DFT results

Compound	Symmetry	System	Method	Remark	Result
Ag substituting for Cu at the Σ5 (210)[001] symmetric tilt grain boundary in fcc Cu	-	one Ag atom per 0.14 nm² of boundary, pulled along its normal at 0 K with the lateral lattice held, 30-site bicrystal 3.6 Å across at its narrowest with boundaries 12 Å apart	PBEsol	not checked against measurements	ideal tensile strength change vs. pristine GB -17.7 %
an extra Ag atom in amorphous Al3O3N	-	charge +1, Fermi level at mid-gap, mean over cells' lowest sites	PBEsol on r²SCAN geometries	not checked against measurements; a learned potential made the glass	solution energy referenced to bulk Ag 1.55 eV; solution energy referenced to the isolated Ag atom -1.53 eV
tetragonal strontium titanium trioxide	-	substitutional Co on the Ti site, charge -2, spin 3/2, about Ci symmetry, nucleus: Ti with 6 O at 1.82 to 2.05 Å, 3.85 Å from the atom with the most spin, mean of 2 alike	HSE06	some of the distortion may be the host's own	Voronoi atomic spin population ρ 0.011 electrons; l = 0 projected spin population in the atom's PAW sphere 0.001 electrons; p contribution to the site's PAW-sphere spin magnetisation 0.001 electrons; Nd↑ − Nd↓ in the atom's PAW sphere 0.011 electrons
amorphous HfO2 surface at a coverage of 6.7 OH per nm²	-	Cl atom (bonded to Ga; accepting an H bond from O; one of 2 alike) of intact adsorbed GaCl3, adsorption density 0.84 nm⁻²	r²SCAN+rVV10	one small patch, and a learned potential made the glass; a bond of the surface opens	Cl-Ga bond distance 2.18 angstrom; d(H···A) of the H-bond accepted from O 2.14 angstrom; Δz above the uppermost heavy atom of the adsorbate-free surface 0.5 angstrom
hexagonal gallium mononitride	-	substitutional Cd on the Ga site next to a Li interstitial defect, charge +1, spin 1/2, about Cs symmetry, nucleus: N with 4 Ga at 1.94 to 1.95 Å, 2.98 Å from the atom with the most spin, mean of 2 alike	DD-PBE0 on HSE06 geometries	-	isotropic part of the nitrogen-14 hyperfine tensor 2.17 MHz; ¹⁴N dipolar HFCC A_dip (A∥ = A_iso + 2A_dip) 3.42 MHz; ¹⁴N quadrupole coupling constant e²qQ/h 0.40 MHz; Voronoi atomic spin population ρ 0.062 electrons
beta-Ga2O3	C2/m	Be on Ga's site next to Hf on Ga's site, charge +1, spin 1/2, on the Ga site with 4 O at a mean 1.84 Å and the Ga site with 6 O at a mean 2.00 Å, about C1 symmetry, nucleus: Ga with 6 O at 1.92 to 2.11 Å, 2.11 Å from the atom with the most spin	DD-PBE0 on HSE06 geometries	-	CQ(⁶⁹Ga) 22.3 MHz; Voronoi atomic spin population ρ -0.006 electrons
(0001) face of beta-Si3N4 carrying 6.0 OH sites and 6.0 NH sites per nm²	-	band of the O-H stretch of hydrogen-bonded OH bonded to Si (the lower in wavenumber of 2 such; one mode per cell) at the reacting site after the step O-H* + Hf(NMe2)4 → O-Hf(NMe2)3* + HNMe2, slab model with a cell area of 1.5 nm²	r²SCAN+rVV10	such values missed their lab check in r2SCAN+rVV10; the product may have lower forms	harm. freq. 3471 1/cm; harmonic frequency of the deuterated isotopologue (D replacing H) 2526 1/cm
rutile TiO2	P42/mnm	Ir on Ti's site, charge 0, spin 1/2, about C2h symmetry, nucleus: O with 1 Ir at 1.96 Å and 2 Ti at 1.97 to 1.98 Å, 1.96 Å from the atom with the most spin, mean of 2 alike	r²SCAN on HSE06 geometries	-	e²qQ/h for ¹⁷O -4.22 MHz; Voronoi atomic spin population ρ 0.082 electrons
4H-carborundum	-	C-on-Si antisite next to substitutional F on the C site, hk pair with h on the Si sublattice and k on the C sublattice, net magnetic moment 1 μB when the charge is 0 and 0 μB when it is -1	DD-r²SCAN	-	configuration coordinate displacement ΔQ for the 0/-1 transition 1.22 amu^½ Å; maximum displacement of any atom between the q = 0 and q = -1 geometries 0.24 angstrom
bare (100) face of MgO	-	C atom (bonded to 3 H and C; one of 4 alike) of intact adsorbed Si(OEt)4, adsorption density 0.71 nm⁻²	r²SCAN on r²SCAN+rVV10 geometries	-	C Bader charge (ground state) 0.06 e; Bader charge of C with the core hole (hole charge included) -1.11 e; adsorbate Bader electron gain in the core-hole state (overstates charge transfer) 0.10; CLS_max − CLS_min for C 1s over like atoms (initial state) 0.26 eV
structural model 2 of the Si(001)/SiO2 interface	-	Si dangling bond (backed by three Si, a model of the Pb1 centre) near the interface, 1.1 Å into the Si from interface 2, total charge 0, reaction: Si• + HF → Si-F + H	RPBE	one path at one site in one model; the released atom ends up bonded, not free; an end point may not be fully relaxed; not checked against measurements	initial-state energy relative to the isolated neutral dangling bond and gas-phase HF 0.37 eV; ETS − E(DB⁰) − E(HF, gas) 1.50 eV
the reaction NH3* + I* → NH2* + HI* on Al/Cu-terminated η2-CuAl(001) (axes b < c < a)	-	-	RPBE//rev-vdW-DF2	a lower minimum lies just before the saddle	ΔE‡ from the separately adsorbed reactants 1.90 eV
amorphous In-Ga oxide (In:Ga = 1:5)	-	Ga atom (bonded to 5 O at 1.87 to 2.10 Å), defect-free, quenched sample 7	LAK on r²SCAN geometries	such values missed their lab check; a learned potential made the glass	NQCC C_Q for Ga-71 21.0 MHz
polar orthorhombic (Pca21) Hf0.5Zr0.5O2 with Ba on 6.25% of the cation sites and Nb on 12.5% of the cation sites	-	fully relaxed, one Hf13Zr13Nb4Ba2O64 special quasirandom structure (SQS), single-domain, x_1 along the long axis and x_3 along P, with P referenced to fluorite	HSE06	not checked against measurements	C44 83 GPa; C55 58 GPa; C66 96 GPa
α-cristobalite SiO2(101) with 4.9 single silanols per nm²	-	band of the rock of CH3 bonded to C (mixed with the C-O stretch of O bonded to C and Hf; the 2nd highest in wavenumber of 5 such; 2 modes per cell) at the reacting site after the step O-H* + Hf(OiPr)4 → O-Hf(OiPr)3* + iPrOH, 1.6 nm² cell	r²SCAN+rVV10	such values missed their lab check in r2SCAN+rVV10; the product may have lower forms	ω_harm (intensity-weighted mean) 1132 1/cm
the aqueous oxidation of the Ge-Si bond of GeH(SiH3)2-SiH3 (a cluster model of SiGe) by peracetic acid	-	3 further explicit waters, etchant at 1 mol/L, one-step oxidation	ωB97M-V/C-PCM//B3LYP-D4	this method missed its lab check; the change with temperature is unreliable; ωB97M-V's barriers for Ge and SiGe are far above those from measured etch rates	log10 of the pseudo-first-order Eyring rate constant per bond in s⁻¹ at 80 °C and 1 mol/L etchant -6.6
(La, Sc) co-substituted perovskite CaTiO3 (4 La on Ca sites and 4 Sc on Ti sites per 8 formula units)	-	stress-free P1 structure, one SQS configuration, axes of the pseudocubic cell with a ≤ b ≤ c	LDA	not checked against measurements; the perovskite cell's tilts and polarity may come from its cation order	average M–X–M angle between connected octahedra 151.7 deg; maximum deviation of the cell angles from 90° 1.0 deg
Mn in place of Ti paired with a vacancy of O at the head-to-tail 90° domain wall on (101) in tetragonal PbTiO3	-	charge 0, defect at (0.5, 0.5, 0.5) and (0.5, 0.5, 1) of the non-polar parent's cell, one defect per 89 Å² of wall	r²SCAN+rVV10	not checked against measurements	defect binding energy at the domain wall, where positive values favour binding 0.068 eV; unsigned energy difference of the defect between the two domains 0.730 eV
divanadium nitride (V2N)	P-31m, #162	Na interstitial defect	RPBE on r²SCAN geometries	not checked against measurements	solution energy of Na relative to bulk Na 7.38 eV
InGaZnO4 (R3m) with Sb on 25% of the Zn sites (3.1×10²¹ cm⁻³)	-	crystal with Ga and Zn in separate layers, periodic array of neutral dopants, at the undoped r2SCAN lattice, site symmetry 1, no spin-orbit coupling	LAK on r²SCAN geometries	not checked against measurements; the host is distorted throughout the cell; another form is close in energy, and other methods may prefer it; the valence band edge is ill-defined	mean energy of the Sb p level in the conduction band relative to the VBM 4.50 eV; bottom of the Sb p level in the conduction band (above the valence band edge) 4.01 eV; top of the Sb p level in the conduction band above the valence band edge 4.92 eV; electron occupancy of the resonant Sb p level in the conduction band 0.0 %; share on Sb of the Sb p level in the conduction band 41 %
bare α-Al2O3(0001)	-	F atom (bonded to Al of the surface; F-surface Al 1.66 Å) of the adsorbed product of the step WF5* → WF4* + F* (earlier: WF6 dissociates at its bond to F), coverage 0.73 per nm²	PBEsol ΔSCF on r²SCAN+rVV10 geometries	its lab check passed, but had no case like this; the product may have lower forms	BE(F 1s) relative to E_vac of the surface prior to adsorption (single-line experimental calibration) 688.58 eV
Al(111) (clean)	-	band of the antisymmetric Al-O stretch of O bonded to three Al (mixed with the Al-O stretch of O bonded to Al and Mo; the higher in wavenumber of 2 such; one mode per cell) at the reacting site after the step MoO2Cl2 → MoOCl2* + O*, slab model with a cell area of 1.1 nm²	r²SCAN+rVV10	not checked against measurements; the product may have lower forms	surface-normal component of the infrared intensity per cell 1.1 km/mol
amorphous 3:2:1 indium-gallium-zinc oxide	-	Ga atom (neighbours O at 1.86, 1.88, 1.94 and 2.10 Å; H at 1.63 Å; nearest metal Zn at 3.12 Å; 1.63 Å from the defect) at an O vacancy holding one H (charge +1; as H on metal; the missing O was bonded to 1 In, 2 Ga and 1 Zn; nearest metals Ga at 1.8 Å, In at 2.0 Å, Ga at 2.6 Å, Zn at 3.1 Å and Ga at 3.2 Å)	LAK on r²SCAN geometries	such values missed their lab check; a learned potential made the glass	NQCC C_Q for Ga-71 -9.7 MHz; quadrupolar asymmetry parameter ηQ 0.43
Ti5Si3	P63/mcm	interstitial C next to a vacancy of Ti, vacancy on the 4d Ti site	r²SCAN + defect scattering theory	not checked against measurements; only the initial slope, as a whole at.% may add far less; only metastable, as the same atoms are lower as a pair	Tr(Δρ0)/(3c) (c → 0) 122 μΩ cm per at.%; dilute-limit defect resistivity per at.% for current along a 143 μΩ cm per at.%; specific residual resistivity along the c axis (dilute limit) 79.7 μΩ cm per at.%
otherwise H-terminated Si(001)-2×1	-	band of the antisymmetric deformation of SiH3 bonded to Si (2 modes per cell) at the reacting site after the step SiH3Cl(g) → SiH3* + Cl* (at the two atoms of one dimer (bare Si and bare Si)), slab model with a cell area of 2.4 nm²	rev-vdW-DF2	not checked against measurements; the product may have lower forms	surface-normal component of the infrared intensity per cell 1.4 km/mol
a-WO3	-	reaction W-O + HCl → W-Cl + H-O of one molecule with one W-O bond, representative scissile bond of 1.81 Å, attacked W center 4-fold coordinated by O, departing O 2-fold by W with a bond angle of 124°	PBE0-D3(BJ) on r²SCAN+rVV10 geometries	barely checked against measurements; a learned potential made the glass; its cells are open ones, with large voids; probably about 0.2 eV too low, to judge by coupled cluster on molecules; the search is unsure in glasses with a metal; the attacked bond doesn't fully break	ΔE‡ (relative to the separated gas molecule and glass) 0.54 eV; ΔE‡ relative to the molecule's lowest minimum beside the bond 1.08 eV
platinum (Pt)	Fm-3m, #225	C interstitial at the 60° 1/2⟨110⟩ dislocation, dislocation with b = 1/2⟨110⟩ lying along ⟨110⟩ in the (111) slip plane, defect–image distance 8.3 Å along the line	r²SCAN on PBEsol geometries	this method missed its lab check in other metals	defect–dislocation binding energy, positive for attraction 1.07 eV
Mo(110), with half a layer of O in threefold hollows (2×1)	-	Co atom (in C12H10Co2O6; bonded to 4 C and Co, and to 2 Mo of the surface) of reacted dicobalt hexacarbonyl tert-butylacetylene (rearranged), coverage 0.55 per nm²	RPBE ΔSCF on r²SCAN+rVV10 geometries	not checked against measurements; other products may be lower; less sure for a transition metal in a compound	core-level Co 2p3/2 binding-energy shift (relative to Co bonded to 5 C and Co in gaseous CCTBA, after adding the adsorbate-free surface's work function) -1.99 eV
2H-MoS2:Nb (P63/mmc, [Nb] = 5.8×10²⁰ cm⁻³, 3.12% of Mo sites)	-	bulk layered material, ordered neutral dopants, lattice constants fixed at pristine r2SCAN+rVV10 values, SOC neglected	LAK on r²SCAN+rVV10 geometries	not checked against measurements	v_doped/v_undoped (band velocity at the Fermi surface, supercell folding corrected) 0.98; Bloch character of the unfolded band at the Fermi energy 86 %; niobium admixture in the band at the Fermi energy 4.5 %; contribution of the replaced host atom to the band at the Fermi surface before doping 2.1 %
trimolybdenum silicide (Mo3Si)	Pm-3n, #223	Ti diffusion by exchange with a vacancy, Mo-substitutional, in a pair with V_Mo, rich limits at Δμi = 0 or zero vacancy formation energy, whichever is reached first, without other compounds	r2SCAN	this method missed its lab check; diffusion in real samples may be far faster	diffusion activation energy at the equilibrium vacancy concentration under Mo-rich conditions 5.51 eV; diffusion activation energy at the equilibrium vacancy concentration under Si-rich conditions 5.07 eV
an extra Ni atom in amorphous SnO2	-	charge +3, mean over cells	r2SCAN	a learned potential made the glass; a saddle is unconfirmed	atoms-in-molecules charge of Ni at the migration TS 1.33 e; net spin moment at the transition state of migration 1 Bohr magnetons; d_min(Ni–X), X = any atom, migration saddle point 1.81 angstrom; strain energy of the glass at the transition state of migration 4.54 eV
gold (Au)	Fm-3m, #225	V_Au-mediated Mg_Au diffusion, path: the lowest for long-range travel	r2SCAN	a rival form or path lies close; the same calculation in PBEsol missed its lab check	lowest principal component of the activation elastic dipole tensor, transition state minus the orientation average of the ground state (positive if the crystal expands) 1.3 eV; intermediate principal value of the saddle-point elastic dipole tensor relative to the orientation-averaged ground state (positive = expansive) 1.9 eV; largest eigenvalue of ΔPij = Pij(saddle) − ⟨Pij(ground state)⟩ averaged over orientations (positive for lattice expansion) 6.3 eV